According to r²SCAN with HSE06 band edges, a zirconium vacancy defect in Sr$_{6}$CaZr(BO$_{3}$)$_{6}$ (R-3) has a (4-/3-) level relative to the valence band maximum of 2.71 eV and a (4-/3-) level's depth below the conduction band minimum of 3.37 eV.

At the r²SCAN with HSE06 band edges level, a zirconium atom occupying a lutetium lattice site in scheelite LuNbO$_{4}$ (remark: further charges may be stable) shows a (0/1+) level relative to the valence band maximum of 4.38 eV and a (0/1+) level's depth below the conduction band minimum of 0.97 eV.